{"formula": "hexagonal YbGa₂N₂", "sg": "P6₃/mmc", "xc": "HSE06", "calculated least direct gap [eV]": 0.85, "calculated band gap with spin-orbit coupling [eV]": 0.41}
{"formula": "Sr3Mg4Zn2N6", "sg": "C2/m", "xc": "HSE06", "calculated least direct gap [eV]": 2.48}
{"formula": "monoclinic Rb₃Ge₂Br₇", "sg": "P2₁/c", "xc": "HSE06", "calculated least direct gap [eV]": 3.69, "calculated band gap with spin-orbit coupling [eV]": 3.59}
{"formula": "tetragonal Al₂CS", "sg": "I4̄2d", "xc": "HSE06", "calculated least direct gap [eV]": 2.52, "density [g/cm³]": 2.68, "energy above competing phases [meV/atom]": -19}
{"formula": "monoclinic YScO₂(O₂)", "sg": "Cm", "xc": "HSE06", "calculated least direct gap [eV]": 5.63}
{"formula": "BiScO3", "sg": "R-3", "xc": "HSE06", "calculated least direct gap [eV]": 3.17}
{"formula": "monoclinic Na₃AgMgTeO₆", "sg": "C2", "xc": "HSE06", "calculated least direct gap [eV]": 2.61}
{"formula": "Ba3Tb4O9", "sg": "P21", "xc": "HSE06", "remark": "4f levels left out", "calculated least direct gap [eV]": 4.68}
{"formula": "tetragonal Al₂GeTe", "sg": "I4̄2d", "xc": "HSE06", "calculated least direct gap [eV]": 1.64, "density [g/cm³]": 3.94, "energy above competing phases [meV/atom]": -1}
{"formula": "Sm2Zr2O7", "sg": "Fd-3m", "xc": "HSE06", "remark": "4f levels left out", "calculated least direct gap [eV]": 4.88}
{"formula": "orthorhombic Rb₂Se₅", "sg": "P2₁2₁2₁", "xc": "HSE06", "calculated least direct gap [eV]": 1.69}
{"formula": "trigonal Mn₂TiO₆", "sg": "P3̄1m", "xc": "r²SCAN", "calculated least direct gap [eV]": 2.44}
{"formula": "VOF3", "sg": "I41/a", "xc": "r²SCAN", "calculated least direct gap [eV]": 3.57}
{"formula": "rhombohedral Ca₂Zr₇O₁₆", "sg": "R3̄", "xc": "HSE06", "calculated least direct gap [eV]": 5.62}
{"formula": "O2F2", "sg": "C2", "xc": "HSEsol", "calculated least direct gap [eV]": 6.66, "density [g/cm³]": 1.44, "energy above competing phases [meV/atom]": 35, "expt.": "O2F2 (solid): density = 1.912 g/cm³ (108 K)"}
{"formula": "ZnSiSe3", "sg": "I-42d", "xc": "HSE06", "calculated least direct gap [eV]": 3.14}